Computed values

rev-vdW-DF2 gives the reaction Rh(CH2CHCH2)3* + O* → Rh(CH2CHCH2)2* + CH2CHCH2O* on Rh(111) (remark: this method puts whole depositions too far uphill) a reaction energy (each species adsorbed separately) of -1.78 eV.
rev-vdW-DF2//r2SCAN+rVV10 gives the reaction Br* + H* → HBr(g) (recombinative desorption) at two bonded surface atoms (Si-Br and Si-H) on otherwise hydrogen-terminated Si(110) surface (1.25 nm² surface cell) (remark: not checked against measurements) a reaction energy (to the separated products) of 2.90 eV, a reaction energy (to the adsorbed products, before desorption) of 2.56 eV and a desorption energy of the gaseous product of 0.35 eV.
rev-vdW-DF2//r2SCAN+rVV10 predicts that the reaction CH3* + H* → CH4(g) (recombinative desorption) at two bonded surface atoms (Si-CH3 and Ge-H) on otherwise hydrogen-terminated Si(110) surface (1.25 nm² surface cell) (remark: not checked against measurements) has a reaction energy (to the separated products) of 1.24 eV, a reaction energy (to the adsorbed products, before desorption) of 1.09 eV and a desorption energy of the gaseous product of 0.15 eV.
RPBE//rev-vdW-DF2 predicts that the surface reaction CoI₂_ads → CoI_ads + I_ads on CoSi(100), Co/Si termination (remark: this method puts whole depositions too far uphill) has a reaction energy (each species adsorbed separately) of 0.40 eV.